First-principles data

MACE-MPA-0 (machine-learned potential) predicts that Hf2BC3 (space group Imm2) has a bulk modulus of 252 GPa. DFT (r2SCAN) gives N at the O position (N_{O}) (6-fold site) in Nb2Ti2BaO6 (space group Cmmm) (1 in 18) a lattice constant a of 5.800 Å, a lattice constant b of 5.814 Å, a lattice constant c of 8.242 Å, a mean distance from the doped site to its 2 nearest neighbours of 1.863 Å and a change in volume per atom of 0.641 %. MS-B86bl gives the (101) surface of Sr4SnP (space group P4/mmm) (17.4 Å film) a density of states within about 0.2 eV of the Fermi level of 0.475 states/eV per atom. optPBE-vdW gives the (100) surface of Nb3V5 (space group Cmmm) (7.8 Å film) (remark: doubtful: it includes the strain energy of another functional's geometry) a surface energy of 2.4 J/m². DFT-PBEsol gives Hf at the Nb position (Hf_{Nb}) (16-fold site) in NbBe3 (space group R-3m) (1 in 12) a substitution energy of 0.4 eV. DFT-PBEsol gives the Zn2Hg3Te5 (100) surface (space group Imm2) (6.7 Å film) a surface energy of 0.2 J/m². r2SCAN+rVV10 predicts that a neutral Se vacancy (V_{Se}) (site 4 of 5) in Sn4Ge4SSe7 (space group Pm) (32-atom cell) has a theoretical widest gap near the Fermi level of 0.588 eV and a theoretical gap between filled and empty levels of 0.588 eV. DFT-PBEsol predicts that a neutral Cl vacancy (V_{Cl}) (next to 1 Cd and 2 Mg) in a sheet of Cd2MgCl6 (27-atom cell) (remark: doubtful) has an ionization potential of 5.0 eV.